Relaxed structures from a DFT study of N on O's site next to Ti on Zr's site in ZrO2 (P21/c)

They can include metastable forms and reference structures, such as a clean host or a free molecule. Learned potentials proposed many of the starting structures, and made any amorphous part.

A periodic cell (NO95TiZr47, charge +3), relaxed in HSE06:
144
Lattice="-4.2653 -10.3944 -5.2491 4.2653 -10.3944 5.2491 -11.1837 5.1972 5.2491" pbc="T T T"
Zr -3.349 -10.155 -3.721
O -4.954 -9.082 -2.735
O -4.61 -11.74 -2.556
O -4.474 -6.526 -2.482
O -7.697 -9.605 -1.982
O -2.588 -14.712 -1.826
O -2.633 -9.513 -1.823
O -2.58 -4.178 -1.748
Zr -6.06 -5.446 -1.52
Zr -5.984 -10.552 -1.428
Zr -3.788 -13.228 -1.077
Zr -8.948 -8.057 -1.137
Zr -3.787 -7.995 -1.086
O -7.209 -12.09 -0.872
O -2.119 -12.089 -0.79
O -12.407 -6.881 -0.783
O -7.259 -6.94 -0.805
O -2.098 -6.891 -0.796
O -2.113 -17.275 -0.748
O -0.194 -19.515 -0.111
O -5.372 -14.333 -0.139
O -0.225 -14.319 -0.113
O -10.525 -9.139 -0.141
O -5.365 -9.146 -0.094
O -0.238 -9.101 -0.119
O -10.533 -3.94 -0.117
O -5.179 -3.946 -0.057
O -0.263 -3.873 -0.082
O -4.9 -11.657 0.129
O -10.054 -6.494 0.105
O -4.968 -6.495 0.142
O -8.164 -8.781 0.696
O -3.042 -13.906 0.78
O -3.062 -8.641 0.824
O -8.17 -3.552 0.755
O -13.337 -3.487 0.806
N -2.555 -1.427 0.905
O -2.841 -2.817 1.01
Zr -1.346 -17.981 1.1
Zr -6.485 -12.778 1.089
Zr -1.351 -12.766 1.077
Zr -11.633 -7.583 1.099
Zr -6.542 -7.602 1.103
Zr -1.337 -7.567 1.09
Zr -11.632 -2.363 1.113
Zr -6.526 -2.388 1.101
Ti -0.925 -2.516 1.17
Zr -4.353 0.235 1.437
Zr -4.245 -15.389 1.528
Zr 0.896 -15.37 1.536
Zr -9.404 -10.193 1.522
Zr 0.902 -10.161 1.523
Zr -9.412 -4.992 1.513
Zr 0.962 -5.027 1.538
Zr -4.249 -10.169 1.553
Zr -4.344 -5.095 1.625
O -2.51 -5.952 1.743
O -7.696 -11.312 1.833
O -2.55 -11.277 1.825
O -12.872 -6.115 1.845
O -7.696 -0.913 1.836
O -2.552 -16.533 1.867
O -7.719 -6.147 1.87
O -5.803 -14.259 2.493
O -0.682 -14.255 2.519
O -10.972 -9.074 2.497
O -0.659 -9.069 2.499
O -5.826 -9.035 2.522
O -10.976 -3.867 2.504
O -5.846 -3.861 2.518
O -0.596 -3.842 2.496
O -5.81 1.33 2.473
O -5.364 -16.939 2.737
O -10.499 -11.74 2.747
O -5.368 -11.72 2.742
O -0.24 -11.735 2.732
O -10.526 -6.535 2.737
O -0.237 -6.53 2.734
O -10.518 -1.324 2.742
O -5.333 -1.328 2.708
O -5.36 -6.5 2.751
O 1.731 -9.385 3.319
O -8.623 -14.672 3.4
O -3.467 -14.708 3.41
O -3.513 -9.502 3.432
O -8.613 -9.449 3.372
O -8.635 -4.275 3.372
O -3.493 -4.297 3.378
O -8.624 0.902 3.404
Zr -6.92 -15.811 3.723
Zr -12.064 -10.622 3.743
Zr -6.932 -10.607 3.72
Zr -1.827 -10.608 3.708
Zr -12.08 -5.412 3.721
Zr -1.785 -5.405 3.72
Zr -12.08 -0.203 3.73
Zr -6.936 -0.235 3.722
Zr -6.976 -5.397 3.753
Zr -4.7 -13.222 4.139
Zr 0.37 -13.17 4.077
Zr 0.471 -8.01 4.135
Zr -9.845 -2.82 4.137
Zr -4.679 -2.802 4.134
Zr -9.806 2.388 4.131
Zr -9.806 -13.194 4.157
Zr -9.843 -8.017 4.154
Zr -4.712 -8.017 4.182
O -2.996 -12.129 4.439
O -2.991 -6.883 4.427
O -8.144 -12.057 4.495
O -8.19 -6.832 4.545
O -8.146 -1.687 4.474
O 1.861 -11.685 4.758
O -6.275 -9.132 5.15
O -1.123 -9.117 5.116
O -6.249 -3.932 5.133
O -0.745 -11.652 5.33
O -5.794 -11.667 5.371
O -10.956 -11.65 5.392
O -5.823 -6.468 5.379
O -0.652 -6.467 5.365
O -10.972 -6.447 5.363
O -5.799 -1.278 5.353
O -10.948 -1.238 5.357
O -11 3.9 5.372
O 1.262 -8.81 5.98
O -9.075 -8.726 6.032
O -3.929 -8.69 6.032
O -9.033 -3.572 5.975
O -3.911 -3.492 6.004
O -9.094 1.697 6.031
Zr -2.234 -7.553 6.333
Zr -7.362 -2.399 6.331
Zr -7.393 -7.579 6.377
Zr -5.139 -10.177 6.773
Zr -5.112 -4.973 6.763
O -8.593 -11.271 7.134
O -3.425 -6.088 7.078
O -8.574 -0.948 7.113
O -8.677 -6.234 7.278
O -6.698 -9.054 7.78
O -6.707 -3.881 7.758
O -6.249 -6.505 8.004
Zr -7.77 -5.322 8.946

A periodic cell (NO95TiZr47, charge +2, net moment 1 μB), relaxed in HSE06:
144
Lattice="-4.2653 -10.3944 -5.2491 4.2653 -10.3944 5.2491 -11.1837 5.1972 5.2491" pbc="T T T"
Zr -3.397 -10.205 -3.732
O -4.967 -9.084 -2.745
O -4.676 -11.763 -2.557
O -4.478 -6.534 -2.497
O -7.707 -9.59 -1.966
O -2.613 -14.695 -1.846
O -2.647 -9.52 -1.842
O -2.561 -4.179 -1.846
Zr -6.062 -5.435 -1.53
Zr -5.988 -10.549 -1.432
Zr -3.812 -13.212 -1.108
Zr -8.941 -8.045 -1.12
Zr -3.787 -7.997 -1.096
O -7.219 -12.081 -0.867
O -2.104 -17.277 -0.771
O -2.133 -12.085 -0.782
O -12.421 -6.871 -0.775
O -7.248 -6.927 -0.801
O -2.112 -6.87 -0.778
O -0.212 -19.525 -0.109
O -5.371 -14.321 -0.148
O -0.229 -14.318 -0.121
O -10.518 -9.133 -0.132
O -5.358 -9.126 -0.101
O -0.232 -9.122 -0.123
O -10.537 -3.939 -0.12
O -5.311 -3.929 -0.113
O -0.272 -3.892 -0.112
O -4.905 -11.645 0.13
O -10.062 -6.488 0.111
O -4.933 -6.458 0.133
O -8.153 -8.758 0.712
O -3.05 -13.898 0.771
O -3.034 -8.688 0.786
O -13.351 -3.519 0.797
O -8.188 -3.535 0.763
O -2.898 -3.472 0.802
N -2.463 -1.052 0.951
Zr -1.348 -17.967 1.101
Zr -6.484 -12.773 1.087
Zr -1.352 -12.779 1.095
Zr -11.643 -7.582 1.097
Zr -6.497 -7.566 1.11
Zr -1.328 -7.583 1.098
Ti -1.199 -2.606 1.11
Zr -11.648 -2.38 1.11
Zr -6.528 -2.384 1.111
Zr -4.357 0.263 1.447
Zr -4.25 -15.374 1.521
Zr 0.899 -15.361 1.522
Zr -9.394 -10.178 1.517
Zr 0.901 -10.19 1.544
Zr -9.411 -4.988 1.521
Zr -4.216 -4.977 1.545
Zr 0.934 -5.005 1.519
Zr -4.235 -10.164 1.551
O -2.55 -16.504 1.847
O -7.695 -11.308 1.833
O -2.544 -11.295 1.845
O -2.54 -6.103 1.845
O -7.703 -0.909 1.85
O -12.9 -6.139 1.852
O -7.724 -6.142 1.864
O -5.816 -14.253 2.489
O -0.675 -14.269 2.517
O -10.97 -9.069 2.496
O -0.648 -9.078 2.502
O -5.816 -9.044 2.51
O -10.982 -3.874 2.504
O -5.807 -3.854 2.496
O -0.656 -3.853 2.453
O -5.829 1.347 2.498
O -5.364 -16.928 2.746
O -10.509 -11.74 2.743
O -5.366 -11.72 2.746
O -10.54 -6.53 2.742
O -5.359 -6.506 2.75
O -0.213 -6.531 2.741
O -10.525 -1.336 2.745
O -5.343 -1.315 2.724
O -0.222 -11.752 2.774
O -8.63 -14.669 3.395
O -3.482 -14.696 3.405
O -3.488 -9.483 3.416
O -8.612 -9.45 3.369
O 1.714 -9.441 3.375
O -8.622 -4.27 3.371
O -3.477 -4.293 3.401
O -8.637 0.902 3.409
Zr -6.927 -15.81 3.727
Zr -12.074 -10.615 3.726
Zr -6.931 -10.606 3.719
Zr -1.809 -10.625 3.72
Zr -12.1 -5.418 3.724
Zr -6.936 -5.406 3.728
Zr -1.789 -5.431 3.729
Zr -12.082 -0.215 3.715
Zr -6.945 -0.225 3.731
Zr -4.703 -13.217 4.143
Zr -9.841 -8.012 4.149
Zr 0.473 -8.005 4.138
Zr -9.844 -2.835 4.143
Zr -4.68 -2.801 4.133
Zr -9.833 2.391 4.145
Zr -9.816 -13.196 4.164
Zr 0.394 -13.236 4.158
Zr -4.706 -8.005 4.158
O -8.15 -12.064 4.489
O -3.008 -12.103 4.461
O -3.001 -6.878 4.471
O -8.186 -6.821 4.537
O -8.151 -1.693 4.481
O 1.903 -11.725 4.88
O -6.27 -9.125 5.132
O -1.132 -9.12 5.119
O -6.248 -3.929 5.127
O -10.959 -11.651 5.377
O -5.81 -11.664 5.374
O -0.719 -11.66 5.368
O -10.976 -6.461 5.38
O -5.819 -6.464 5.376
O -0.66 -6.462 5.367
O -10.953 -1.251 5.36
O -5.805 -1.272 5.359
O -11.049 3.861 5.362
O -9.059 -8.737 5.996
O -3.933 -8.693 6.035
O 1.21 -8.71 6.012
O -9.043 -3.577 6.004
O -3.914 -3.485 6.009
O -9.078 1.676 6.012
Zr -2.243 -7.553 6.347
Zr -7.372 -2.389 6.335
Zr -7.386 -7.581 6.36
Zr -5.139 -10.172 6.772
Zr -5.112 -4.968 6.759
O -8.603 -11.299 7.122
O -3.43 -6.085 7.089
O -8.583 -0.933 7.101
O -8.673 -6.259 7.296
O -6.699 -9.054 7.763
O -6.717 -3.887 7.762
O -6.237 -6.506 7.992
Zr -7.747 -5.338 8.947

A periodic cell (NO95TiZr47, charge -1), relaxed in HSE06:
144
Lattice="-4.2653 -10.3944 -5.2491 4.2653 -10.3944 5.2491 -11.1837 5.1972 5.2491" pbc="T T T"
Zr -3.362 -10.172 -3.714
O -4.941 -9.061 -2.739
O -4.491 -11.724 -2.498
O -4.479 -6.535 -2.499
O -2.604 -14.69 -1.837
O -7.774 -9.498 -1.827
O -2.594 -9.48 -1.84
O -2.607 -4.301 -1.824
Zr -6.072 -10.602 -1.521
Zr -6.05 -5.418 -1.528
Zr -3.801 -13.203 -1.102
Zr -8.984 -7.961 -1.066
Zr -3.809 -8.019 -1.092
O -2.107 -17.293 -0.789
O -7.258 -12.1 -0.785
O -2.1 -12.082 -0.779
O -12.395 -6.887 -0.782
O -7.223 -6.917 -0.799
O -2.108 -6.893 -0.779
O -0.234 -19.523 -0.118
O -5.374 -14.326 -0.131
O -0.23 -14.325 -0.118
O -10.526 -9.126 -0.112
O -5.381 -9.126 -0.113
O -0.222 -9.12 -0.146
O -5.388 -3.939 -0.117
O -0.232 -3.923 -0.123
O -4.927 -11.655 0.127
O -4.916 -6.46 0.13
N -10.007 -6.336 0.187
O -3.044 -13.89 0.78
O -8.187 -8.698 0.8
O -3.041 -8.703 0.791
O -8.26 -3.601 0.798
O -13.355 -3.491 0.796
O -3.053 -3.497 0.794
Zr -1.344 -17.973 1.099
Zr -6.492 -12.773 1.1
Zr -1.342 -12.771 1.101
Zr -6.51 -7.564 1.102
Zr -1.33 -7.571 1.093
Zr -11.572 -7.513 1.105
Zr -11.611 -2.414 1.098
Zr -6.537 -2.411 1.109
Zr -1.344 -2.375 1.102
Zr -4.248 -15.373 1.516
Zr 0.912 -15.379 1.532
Zr -9.402 -10.169 1.531
Zr -4.255 -10.172 1.533
Zr 0.9 -10.172 1.526
Ti -9.371 -5.049 1.47
Zr -4.255 -4.98 1.528
Zr 0.915 -4.96 1.511
Zr -4.265 0.222 1.541
O -2.54 -16.488 1.829
O -7.697 -11.297 1.84
O -7.752 -6.069 1.816
O -2.55 -6.101 1.84
O -7.714 -0.925 1.848
O -2.557 -0.898 1.841
O -2.558 -11.307 1.859
O -12.859 -6.102 1.853
O -10.916 -3.929 2.437
O -5.808 -14.264 2.485
O -0.667 -14.257 2.507
O -10.96 -9.057 2.512
O -5.82 -9.056 2.506
O -0.674 -9.067 2.498
O -5.829 -3.87 2.504
O -0.669 -3.862 2.498
O -5.84 1.336 2.508
O -5.356 -16.925 2.727
O -10.515 -11.729 2.749
O -5.372 -11.735 2.75
O -5.398 -6.529 2.74
O -0.217 -6.537 2.745
O -10.517 -1.361 2.744
O -0.223 -11.728 2.762
O -10.497 -6.53 2.777
O -5.38 -1.344 2.753
O -8.653 -14.696 3.424
O -3.481 -14.692 3.397
O -8.636 -9.495 3.416
O -3.497 -9.501 3.424
O 1.66 -9.495 3.412
O -8.651 -4.329 3.404
O -3.494 -4.302 3.414
O -8.637 0.891 3.413
Zr -12.081 -10.611 3.724
Zr -6.938 -10.62 3.732
Zr -1.8 -10.63 3.742
Zr -12.056 -5.413 3.703
Zr -6.973 -5.407 3.715
Zr -1.781 -5.419 3.719
Zr -12.079 -0.227 3.723
Zr -6.93 -0.218 3.733
Zr -6.898 -15.799 3.77
Zr -9.82 -2.855 4.108
Zr -9.835 -13.215 4.155
Zr -4.717 -13.24 4.152
Zr 0.45 -13.214 4.159
Zr -9.843 -8.015 4.151
Zr -4.706 -8.009 4.153
Zr 0.453 -8.02 4.15
Zr -4.7 -2.825 4.155
Zr -9.819 2.379 4.17
O -8.151 -12.077 4.471
O -3.011 -12.115 4.492
O 2.152 -12.089 4.469
O -8.13 -6.911 4.467
O -2.996 -6.895 4.461
O -8.129 -1.713 4.457
O -6.326 -14.222 5.068
O -6.269 -9.124 5.13
O -1.116 -9.137 5.128
O -6.266 -3.934 5.127
O -10.964 -11.655 5.375
O -0.685 -11.674 5.39
O -5.801 -11.641 5.373
O -10.956 -6.458 5.386
O -5.805 -6.465 5.38
O -0.662 -6.464 5.363
O -10.955 -1.255 5.368
O -5.807 -1.263 5.377
O -10.961 3.937 5.377
O -9.081 -8.694 6.048
O -3.936 -8.702 6.036
O 1.211 -8.696 6.039
O -9.081 -3.506 6.03
O -3.933 -3.5 6.04
O -9.07 1.7 6.031
Zr -7.379 -2.384 6.349
Zr -7.373 -7.578 6.355
Zr -2.236 -7.569 6.356
Zr -5.14 -10.175 6.775
Zr -5.126 -4.985 6.79
O -8.575 -11.296 7.094
O -8.583 -6.099 7.092
O -3.431 -6.104 7.097
O -8.577 -0.901 7.086
O -6.7 -9.069 7.754
O -6.713 -3.866 7.753
O -6.253 -6.536 8.004
Zr -7.816 -5.418 8.977

A periodic cell (NO95TiZr47, charge +3), relaxed in DD-r2SCAN (20.6% exact exchange):
144
Lattice="-4.2734 -10.3983 -5.2344 4.2734 -10.3983 5.2344 -11.1317 5.1992 5.2344" pbc="T T T"
Zr -3.354 -10.165 -3.713
O -4.957 -9.084 -2.727
O -4.596 -11.745 -2.557
O -4.461 -6.531 -2.482
O -7.692 -9.618 -1.964
O -2.605 -14.739 -1.804
O -2.651 -9.542 -1.797
O -2.588 -4.192 -1.73
Zr -6.045 -5.44 -1.518
Zr -5.972 -10.553 -1.428
Zr -3.781 -13.226 -1.076
Zr -8.926 -8.052 -1.134
Zr -3.781 -7.992 -1.085
O -7.177 -12.112 -0.888
O -2.094 -17.301 -0.764
O -2.096 -12.118 -0.81
O -7.22 -6.961 -0.823
O -12.357 -6.905 -0.802
O -2.077 -6.916 -0.814
O -0.198 -19.526 -0.108
O -5.363 -14.34 -0.135
O -0.232 -14.326 -0.108
O -10.501 -9.144 -0.136
O -5.354 -9.148 -0.091
O -0.244 -9.105 -0.114
O -10.511 -3.942 -0.113
O -5.176 -3.941 -0.057
O -0.27 -3.874 -0.079
O -4.877 -11.658 0.119
O -10.016 -6.494 0.097
O -4.941 -6.488 0.133
O -8.15 -8.762 0.709
O -3.046 -13.887 0.797
O -3.068 -8.616 0.843
O -13.311 -3.466 0.822
O -8.16 -3.528 0.769
N -2.553 -1.436 0.924
O -2.847 -2.828 1.026
Zr -1.335 -17.992 1.095
Zr -6.459 -12.786 1.085
Zr -1.341 -12.776 1.074
Zr -11.593 -7.591 1.094
Zr -6.51 -7.605 1.098
Zr -1.328 -7.573 1.086
Zr -11.593 -2.368 1.109
Zr -6.501 -2.393 1.095
Ti -0.923 -2.52 1.169
Zr -4.338 0.231 1.436
Zr -4.227 -15.399 1.522
Zr 0.899 -15.38 1.528
Zr -9.371 -10.199 1.515
Zr -4.231 -10.176 1.545
Zr 0.904 -10.171 1.518
Zr -9.38 -4.998 1.507
Zr 0.963 -5.031 1.53
Zr -4.311 -5.088 1.61
O -2.473 -5.924 1.713
O -2.521 -16.518 1.841
O -7.65 -11.294 1.809
O -2.516 -11.254 1.796
O -12.81 -6.095 1.82
O -7.673 -6.128 1.844
O -7.648 -0.887 1.807
O -5.784 -14.262 2.49
O -0.675 -14.258 2.516
O -10.937 -9.075 2.495
O -0.654 -9.07 2.496
O -5.805 -9.034 2.517
O -10.942 -3.866 2.501
O -5.819 -3.859 2.509
O -0.593 -3.839 2.492
O -5.79 1.332 2.472
O -5.33 -16.947 2.722
O -10.451 -11.746 2.732
O -5.333 -11.725 2.725
O -0.221 -11.739 2.72
O -10.477 -6.539 2.723
O -5.322 -6.502 2.733
O -0.217 -6.534 2.719
O -10.469 -1.326 2.727
O -5.302 -1.33 2.696
O 1.728 -9.407 3.323
O -8.599 -14.698 3.407
O -3.462 -14.737 3.419
O -8.587 -9.469 3.376
O -3.508 -9.531 3.443
O -8.61 -4.294 3.375
O -3.482 -4.321 3.389
O -8.603 0.88 3.413
Zr -6.884 -15.811 3.711
Zr -12.014 -10.621 3.731
Zr -6.895 -10.604 3.708
Zr -1.806 -10.606 3.696
Zr -12.029 -5.408 3.711
Zr -6.935 -5.394 3.737
Zr -1.761 -5.401 3.707
Zr -12.028 -0.199 3.719
Zr -6.9 -0.229 3.711
Zr -9.763 -13.194 4.144
Zr -4.672 -13.221 4.124
Zr 0.385 -13.169 4.067
Zr -9.8 -8.014 4.141
Zr 0.485 -8.009 4.122
Zr -9.8 -2.817 4.123
Zr -4.648 -2.797 4.12
Zr -9.763 2.393 4.117
Zr -4.681 -8.012 4.165
O -2.949 -12.16 4.4
O -2.945 -6.909 4.39
O -8.088 -1.709 4.44
O -8.088 -12.08 4.464
O -8.135 -6.848 4.516
O 1.884 -11.702 4.759
O -6.242 -9.136 5.137
O -1.106 -9.121 5.106
O -6.215 -3.935 5.119
O -5.748 -11.669 5.348
O -0.716 -11.651 5.31
O -0.62 -6.468 5.343
O -10.911 -6.448 5.343
O -5.754 -1.276 5.332
O -10.887 -1.236 5.335
O -10.895 -11.653 5.369
O -5.777 -6.467 5.357
O -10.945 3.9 5.354
O 1.276 -8.806 5.973
O -9.037 -8.715 6.025
O -3.911 -8.667 6.033
O -8.994 -3.559 5.971
O -3.891 -3.47 6.004
O -9.062 1.722 6.033
Zr -2.201 -7.561 6.314
Zr -7.314 -2.404 6.312
Zr -7.344 -7.588 6.356
Zr -5.071 -4.978 6.741
Zr -5.098 -10.185 6.751
O -3.369 -6.065 7.036
O -8.527 -11.257 7.097
O -8.506 -0.927 7.072
O -8.62 -6.235 7.253
O -6.663 -3.88 7.738
O -6.655 -9.055 7.761
O -6.193 -6.508 7.976
Zr -7.713 -5.325 8.924

A periodic cell (NO95TiZr47, charge +2, net moment 1 μB), relaxed in DD-r2SCAN (20.6% exact exchange):
144
Lattice="-4.2734 -10.3983 -5.2344 4.2734 -10.3983 5.2344 -11.1317 5.1992 5.2344" pbc="T T T"
Zr -3.402 -10.214 -3.72
O -4.972 -9.087 -2.732
O -4.662 -11.768 -2.554
O -4.467 -6.538 -2.492
O -7.704 -9.605 -1.946
O -2.628 -14.722 -1.82
O -2.665 -9.548 -1.814
O -2.569 -4.191 -1.823
Zr -6.048 -5.43 -1.522
Zr -5.977 -10.551 -1.427
Zr -3.807 -13.212 -1.103
Zr -8.92 -8.041 -1.115
Zr -3.782 -7.995 -1.091
O -7.189 -12.103 -0.879
O -2.087 -17.303 -0.783
O -2.113 -12.113 -0.796
O -12.373 -6.895 -0.79
O -7.212 -6.949 -0.815
O -2.094 -6.893 -0.791
O -0.219 -19.536 -0.102
O -5.364 -14.328 -0.139
O -0.237 -14.326 -0.112
O -10.496 -9.138 -0.124
O -5.35 -9.131 -0.094
O -0.239 -9.128 -0.114
O -10.515 -3.942 -0.112
O -5.3 -3.929 -0.104
O -0.28 -3.894 -0.102
O -4.883 -11.648 0.125
O -10.025 -6.489 0.107
O -4.91 -6.457 0.129
O -8.14 -8.743 0.727
O -3.055 -13.881 0.791
O -3.039 -8.669 0.806
O -13.326 -3.5 0.815
O -8.178 -3.514 0.781
O -2.896 -3.455 0.823
N -2.444 -1.041 0.953
Zr -1.339 -17.979 1.1
Zr -6.46 -12.783 1.088
Zr -1.344 -12.79 1.096
Zr -11.603 -7.59 1.096
Zr -6.471 -7.574 1.108
Zr -1.32 -7.591 1.098
Ti -1.193 -2.608 1.115
Zr -11.61 -2.386 1.109
Zr -6.503 -2.39 1.11
Zr -4.343 0.26 1.449
Zr -4.233 -15.385 1.519
Zr 0.901 -15.371 1.521
Zr -9.363 -10.187 1.514
Zr -4.219 -10.174 1.547
Zr 0.902 -10.199 1.543
Zr -9.38 -4.995 1.518
Zr -4.199 -4.983 1.543
Zr 0.935 -5.011 1.518
O -2.519 -16.488 1.826
O -7.65 -11.292 1.812
O -2.512 -11.275 1.822
O -12.84 -6.12 1.831
O -7.68 -6.125 1.842
O -2.509 -6.083 1.824
O -7.657 -0.886 1.826
O -5.797 -14.257 2.491
O -0.669 -14.272 2.519
O -10.937 -9.071 2.497
O -0.645 -9.08 2.504
O -5.797 -9.045 2.509
O -10.949 -3.874 2.505
O -5.788 -3.853 2.496
O -0.653 -3.853 2.457
O -5.811 1.349 2.5
O -5.33 -16.936 2.734
O -10.462 -11.745 2.733
O -5.333 -11.726 2.734
O -10.492 -6.534 2.731
O -5.325 -6.51 2.738
O -0.195 -6.535 2.73
O -10.476 -1.339 2.734
O -5.312 -1.317 2.715
O -0.205 -11.757 2.766
O -8.608 -14.696 3.406
O -3.475 -14.724 3.417
O -8.587 -9.47 3.376
O -3.483 -9.51 3.429
O 1.71 -9.459 3.381
O -8.598 -4.29 3.378
O -3.47 -4.317 3.414
O -8.617 0.88 3.422
Zr -6.891 -15.81 3.718
Zr -12.025 -10.614 3.719
Zr -6.896 -10.605 3.711
Zr -1.789 -10.624 3.712
Zr -12.05 -5.416 3.717
Zr -6.9 -5.402 3.718
Zr -1.766 -5.427 3.721
Zr -12.031 -0.211 3.708
Zr -6.91 -0.22 3.724
Zr -4.675 -13.216 4.134
Zr -9.799 -8.01 4.14
Zr -4.677 -8.003 4.148
Zr 0.486 -8.003 4.129
Zr -9.801 -2.832 4.133
Zr -4.652 -2.796 4.124
Zr -9.79 2.397 4.137
Zr -9.775 -13.197 4.154
Zr 0.41 -13.232 4.153
O -2.964 -12.132 4.43
O -2.958 -6.903 4.441
O -8.096 -12.087 4.462
O -8.134 -6.837 4.513
O -8.095 -1.714 4.451
O 1.926 -11.737 4.866
O -6.239 -9.13 5.125
O -1.117 -9.124 5.114
O -6.217 -3.932 5.119
O -0.63 -6.462 5.349
O -5.762 -1.27 5.342
O -10.893 -1.25 5.342
O -10.991 3.862 5.348
O -10.9 -11.654 5.36
O -5.765 -11.667 5.355
O -0.69 -11.661 5.352
O -10.918 -6.463 5.363
O -5.775 -6.464 5.359
O -9.021 -8.727 5.993
O -3.916 -8.673 6.041
O 1.218 -8.698 6.013
O -9.005 -3.565 6.003
O -3.895 -3.464 6.013
O -9.045 1.698 6.017
Zr -7.338 -7.59 6.344
Zr -2.212 -7.56 6.331
Zr -7.325 -2.395 6.32
Zr -5.073 -4.974 6.742
Zr -5.099 -10.182 6.755
O -8.537 -11.286 7.09
O -3.375 -6.063 7.051
O -8.517 -0.913 7.066
O -8.617 -6.256 7.271
O -6.657 -9.056 7.749
O -6.674 -3.885 7.745
O -6.183 -6.51 7.969
Zr -7.694 -5.341 8.928

A periodic cell (NO95TiZr47, charge -1), relaxed in DD-r2SCAN (20.6% exact exchange):
144
Lattice="-4.2734 -10.3983 -5.2344 4.2734 -10.3983 5.2344 -11.1317 5.1992 5.2344" pbc="T T T"
Zr -3.366 -10.18 -3.706
O -4.942 -9.061 -2.728
O -4.478 -11.729 -2.5
O -4.466 -6.538 -2.501
O -2.617 -14.717 -1.816
O -7.773 -9.524 -1.805
O -2.606 -9.505 -1.819
O -2.621 -4.324 -1.802
Zr -6.056 -10.6 -1.52
Zr -6.034 -5.413 -1.527
Zr -3.793 -13.201 -1.103
Zr -8.959 -7.958 -1.068
Zr -3.801 -8.016 -1.092
O -2.084 -17.321 -0.811
O -7.22 -12.126 -0.806
O -2.077 -12.107 -0.8
O -12.342 -6.913 -0.805
O -7.187 -6.94 -0.819
O -2.086 -6.917 -0.8
O -0.239 -19.532 -0.114
O -5.364 -14.331 -0.128
O -0.233 -14.331 -0.115
O -10.499 -9.131 -0.11
O -5.37 -9.13 -0.109
O -0.227 -9.124 -0.141
O -5.377 -3.941 -0.113
O -0.237 -3.926 -0.119
O -4.902 -11.656 0.117
O -4.892 -6.459 0.12
N -9.969 -6.336 0.178
O -3.045 -13.871 0.792
O -8.172 -8.68 0.813
O -3.042 -8.682 0.806
O -8.244 -3.584 0.812
O -13.328 -3.468 0.811
O -3.055 -3.474 0.809
Zr -1.332 -17.984 1.093
Zr -6.465 -12.782 1.094
Zr -1.329 -12.779 1.094
Zr -6.483 -7.571 1.096
Zr -1.318 -7.578 1.087
Zr -11.533 -7.52 1.097
Zr -11.571 -2.418 1.093
Zr -6.513 -2.417 1.103
Zr -1.332 -2.38 1.096
Zr -4.228 -15.382 1.508
Zr 0.916 -15.388 1.524
Zr -9.368 -10.177 1.523
Zr -4.236 -10.18 1.526
Zr 0.905 -10.18 1.519
Ti -9.339 -5.061 1.469
Zr -4.236 -4.986 1.521
Zr 0.92 -4.966 1.504
Zr -4.247 0.217 1.533
O -2.506 -16.47 1.801
O -7.648 -11.277 1.812
O -2.524 -11.288 1.832
O -12.798 -6.083 1.827
O -7.709 -6.052 1.793
O -2.516 -6.079 1.811
O -7.666 -0.902 1.821
O -2.523 -0.873 1.813
O -10.881 -3.925 2.435
O -5.786 -14.266 2.481
O -0.66 -14.259 2.503
O -10.923 -9.054 2.508
O -5.798 -9.056 2.502
O -0.667 -9.067 2.495
O -5.808 -3.869 2.501
O -0.661 -3.86 2.494
O -5.818 1.34 2.504
O -5.319 -16.932 2.709
O -10.464 -11.733 2.733
O -5.336 -11.741 2.734
O -0.201 -11.733 2.744
O -5.363 -6.532 2.722
O -0.194 -6.539 2.727
O -10.466 -1.361 2.727
O -5.344 -1.345 2.736
O -10.44 -6.526 2.756
O -8.629 -14.723 3.432
O -3.469 -14.716 3.4
O -8.612 -9.519 3.423
O -3.488 -9.526 3.431
O 1.654 -9.521 3.42
O -8.629 -4.354 3.417
O -3.485 -4.326 3.421
O -8.614 0.869 3.421
Zr -12.028 -10.608 3.711
Zr -6.899 -10.617 3.718
Zr -1.776 -10.628 3.728
Zr -12.001 -5.407 3.689
Zr -6.935 -5.403 3.703
Zr -1.757 -5.414 3.705
Zr -12.026 -0.219 3.71
Zr -6.892 -0.211 3.72
Zr -6.86 -15.797 3.755
Zr -9.79 -13.213 4.141
Zr -4.686 -13.241 4.14
Zr 0.466 -13.212 4.145
Zr -9.796 -8.01 4.136
Zr -4.675 -8.005 4.138
Zr 0.469 -8.016 4.135
Zr -9.775 -2.848 4.095
Zr -4.669 -2.819 4.14
Zr -9.774 2.387 4.155
O -8.093 -12.101 4.436
O 2.183 -12.115 4.433
O -8.068 -6.937 4.431
O -2.95 -6.92 4.424
O -8.069 -1.736 4.421
O -2.967 -12.139 4.459
O -6.291 -14.23 5.058
O -6.235 -9.129 5.119
O -1.098 -9.141 5.117
O -6.233 -3.937 5.117
O -5.754 -11.644 5.35
O -0.628 -6.463 5.338
O -10.892 -1.253 5.342
O -10.902 -11.656 5.351
O -0.652 -11.675 5.365
O -10.893 -6.457 5.359
O -5.757 -6.464 5.356
O -5.759 -1.261 5.353
O -10.899 3.941 5.353
O -9.047 -8.671 6.048
O -3.915 -8.68 6.036
O 1.217 -8.675 6.039
O -9.047 -3.48 6.032
O -3.912 -3.476 6.04
O -9.033 1.725 6.03
Zr -7.323 -7.585 6.335
Zr -2.2 -7.576 6.334
Zr -7.329 -2.388 6.329
Zr -5.098 -10.183 6.753
Zr -5.084 -4.99 6.767
O -8.511 -6.075 7.048
O -8.504 -0.875 7.043
O -8.504 -11.275 7.051
O -3.374 -6.081 7.052
O -6.655 -9.068 7.736
O -6.668 -3.863 7.735
O -6.194 -6.538 7.973
Zr -7.755 -5.413 8.949
